DFT results

reaction Ru(CH2CHCH2)2(cod)(g) + 9 H2(g) → Ru(s) + 4 C2H4(g) + 6 CH4(g), cod: 1,5-cyclooctadiene; CCSD(T) with measured sublimation enthalpies; change in enthalpy on reaction, ΔH, at 298 K: -4.70 eV
free-standing (011) slab of monoclinic (P21/c) ZrO2 with 8 cation layers, with 1 adsorbed HCl per face in a 38 Å² surface unit cell; PBEsol on r2SCAN+rVV10 geometries (remark: not checked against measurements; sensitive to the arrangement of H); abs. face-to-face vacuum-level offset: 0.00 eV
single O atom inserted into amorphous Ta4N5, zero-point energy omitted, average of the model structures; PBEsol on rescaled r2SCAN geometries (remark: not checked against measurements; a most stable site has a host atom moved to another place, and a lower one may have been missed; a learned potential made the glass); incorporation energy per atom at the most stable site (triplet O2 gas reference): -4.21 eV
gas-phase dissociation Me2SO → CH3SO + CH3, parent molecule: dimethyl sulfoxide; r2SCAN-D4//ωB97X-D3(BJ) (remark: not checked against measurements); bond dissociation energy at 0 K: 1.99 eV
low quartz (SiO2), Cr_{Si} center, charge +1, spin 1/2, about C2 symmetry, nucleus: O with 1 Cr at 1.68 Å and 1 Si at 1.69 Å, 1.68 Å from the atom with the most spin, mean of 2 alike; PBEsol on HSE06 geometries; isotropic ¹⁷O hyperfine constant A_iso: -2.20 MHz; anisotropic part b of the ¹⁷O hyperfine interaction (A∥ = a_iso + 2b): -9.44 MHz; eQV_zz/h at the ¹⁷O nucleus: -3.62 MHz; atomic spin population (Voronoi partitioning): 0.022 electrons
AbA–BcB–CaC–BcB stacking configuration of 4-layer MoS2, bottom-up stacking notation, uppercase anions; optB86b-vdW (remark: not checked against measurements); calculated band gap: 1.01 eV
C2H2 on Mo(110); detailed balance with unit sticking on RPBE//rev-vdW-DF2 (remark: the same calculation in rev-vdW-DF2 missed its lab check on binding energies); log10 k_des(200 °C) in s⁻¹: -18.9; log10 k_des(300 °C) in s⁻¹: -12.6; log10 k_des(400 °C) in s⁻¹: -8.2
the reaction WOF3* → WOF2* + F* on Si-terminated tetragonal WSi2(112); r2SCAN+rVV10//rev-vdW-DF2 (remark: the same calculation in rev-vdW-DF2 missed its lab check; no saddle, as the path falls straight to the products; the top lies below the separated reactants or products); energy of the highest point on the proposed path relative to the adsorbed reactant: -0.10 eV